Q: What does r2SCAN+rVV10, harmonic give for orthorhombic BeTe₄Zn₃ (Pmn2₁, #31)?
A: The lowest optical phonon at Γ (negative if imaginary) by r2SCAN is 37 cm⁻¹, the highest phonon at Γ without the LO shift by r2SCAN is 453 cm⁻¹, the lowest phonon among the waves that double the cell (negative if imaginary) by r2SCAN is 23 cm⁻¹, the most imaginary phonon (negative, or 0 if there is none) by r2SCAN is 0 cm⁻¹, the top of the phonon spectrum by r2SCAN is 457 cm⁻¹ and the mean phonon frequency by r2SCAN is 163 cm⁻¹.

Task: estimate the r2SCAN, harmonic result for tetragonal Al₃La₁₂N₆Th (P4/mmm, #123).
Answer: lowest optical phonon at Γ (negative if imaginary) by r2SCAN 37 cm⁻¹, highest phonon at Γ without the LO shift by r2SCAN 376 cm⁻¹, lowest phonon among the waves that double the cell (negative if imaginary) by r2SCAN 20 cm⁻¹, most imaginary phonon (negative, or 0 if there is none) by r2SCAN 0 cm⁻¹, top of the phonon spectrum by r2SCAN 410 cm⁻¹ and mean phonon frequency by r2SCAN 159 cm⁻¹